Compound, System, Method, Remark, Result
amorphous indium zinc oxide with an atomic In:Zn ratio of 5:1, "In atom (with a share of the trapped electrons; neighbours O at 2.10, 2.17 and 2.23 Å; nearest metal Zn at 2.71 Å; 3.84 Å from the defect) at interstitial H (charge -1; as a hydroxyl; nearest metals Zn at 2.4 Å, Zn at 2.4 Å, Zn at 2.5 Å, In at 2.5 Å and In at 3.1 Å)", r²SCAN ΔSCF, "not checked against measurements; a learned potential made the glass; metals trap two of the electrons, and in HSE06 such forms are almost never as stable as charge +1; includes a lasting rearrangement of the glass; without the cell's charged background, about 0.2 eV higher per unit of positive charge", In 3d XPS binding energy shift vs. the mean over In atoms in the defect-free film -0.09 eV
amorphous InGa3Zn2O8 with an amorphous HfO2 overlayer, In atom (bonded to 5 O at 2.06 to 2.32 Å and 1 N at 2.30 Å; bonded to the added N; 2.0 Å into the amorphous InGa3Zn2O8 from the interface) at an O vacancy with added N (charge +3; spin moment 2 μB; 0.1 Å into the amorphous HfO2 from the interface) in a stack, r²SCAN ΔSCF on HSE06 geometries, atoms' shifts narrowly missed their lab check; one small model of the interface; the mean of any spin-split line; includes a wider rearrangement of the stack; atoms move off their sites, ΔBE(In 3d) vs. the interior mean of defect-free amorphous InGa3Zn2O8 0.56 eV
amorphous indium zinc oxide with an atomic In:Zn ratio of 2:1, "In atom (with a share of the trapped electrons; neighbours O at 2.04, 2.19 and 2.51 Å; nearest metal In at 2.88 Å; 2.97 Å from the defect) at an O vacancy holding one H (charge -1; as H on metal; the missing O was bonded to 3 In; nearest metals In at 1.8 Å, In at 2.0 Å, In at 3.0 Å, In at 3.5 Å and Zn at 3.5 Å)", LAK ΔSCF on r²SCAN geometries, "not checked against measurements; a learned potential made the glass; it may ionize in a larger cell; metals trap two of the electrons, and in HSE06 such forms are almost never as stable as charge +1; includes a lasting rearrangement of the glass; without the cell's charged background, about 0.2 eV higher per unit of positive charge", In 3d XPS binding energy shift vs. the mean over In atoms in the defect-free film -0.51 eV
amorphous indium zinc oxide with an atomic In:Zn ratio of 1:2, nearest metal to an H on metal at interstitial H (charge -1), LAK ΔSCF on r²SCAN geometries, "not checked against measurements; a learned potential made the glass; without the cell's charged background, about 0.2 eV higher per unit of positive charge; most sites probably have a lower form", "ΔEB(In 3d) relative to the In average in the defect-free film (mean of 4 sites where the atom is In) -0.19 eV; lowest In 3d binding energy shift among 4 In sites with respect to the In average in the defect-free film -0.39 eV; maximum ΔEB(In 3d) over 4 In-occupied sites, referenced to the mean for In in the defect-free film 0.12 eV"
"amorphous mixed oxide of indium, gallium and zinc in the atomic proportions 2:1:1", "In atom (with a share of the trapped electrons; neighbours O at 2.11, 2.12, 2.13 and 2.18 Å; nearest metal Zn at 2.83 Å; 2.09 Å from the defect) at an O vacancy (charge 0; the missing O was bonded to 3 In and 1 Zn; nearest metals Zn at 1.5 Å, In at 2.1 Å, In at 2.1 Å, In at 2.6 Å and In at 3.5 Å)", r²SCAN ΔSCF, not checked against measurements; a learned potential made the glass; it may ionize in a larger cell, In 3d XPS binding energy shift vs. the mean over In atoms in the defect-free film -0.65 eV
a-InGaZnO4 (cooling rate 3 K/ps), "In atom (with a share of the trapped electrons; neighbours O at 2.27, 2.31 and 2.37 Å; nearest metal Zn at 3.00 Å; 2.82 Å from the defect) at interstitial H (charge -1; as a hydroxyl; nearest metals Ga at 2.3 Å, Zn at 2.4 Å, Zn at 2.5 Å, Zn at 2.6 Å and In at 2.6 Å)", LAK ΔSCF on r²SCAN geometries, "not checked against measurements; a learned potential made the glass; it may ionize in a larger cell; metals trap two of the electrons, and in HSE06 such forms are almost never as stable as charge +1; without the cell's charged background, about 0.2 eV higher per unit of positive charge", In 3d XPS binding energy shift vs. the mean over In atoms in the defect-free film -0.78 eV
amorphous In-Ga oxide (In:Ga = 1:2), "In atom (with a share of the trapped electrons; neighbours O at 2.18, 2.21, 2.25 and 2.56 Å; nearest metal In at 3.06 Å; 3.71 Å from the defect) at interstitial H (charge -1; as a hydroxyl; nearest metals Ga at 2.4 Å, In at 2.8 Å, Ga at 2.9 Å, Ga at 3.1 Å and Ga at 3.4 Å)", r²SCAN ΔSCF, "not checked against measurements; a learned potential made the glass; metals trap two of the electrons, and in HSE06 such forms are almost never as stable as charge +1; without the cell's charged background, about 0.2 eV higher per unit of positive charge", In 3d XPS binding energy shift vs. the mean over In atoms in the defect-free film -0.45 eV
amorphous InGaZnO4 with an amorphous HfO2 overlayer, In atom (bonded to 4 O at 2.03 to 2.12 Å; 3.4 Å from the defect's centre; 5.6 Å into the amorphous InGaZnO4 from the other interface) at an O vacancy (charge +2; 6.3 Å into the amorphous InGaZnO4 from the interface) in a stack, r²SCAN ΔSCF on HSE06 geometries, atoms' shifts narrowly missed their lab check; one small model of the interface; includes a wider rearrangement of the stack; atoms move off their sites, ΔBE(In 3d) vs. the interior mean of defect-free amorphous InGaZnO4 0.94 eV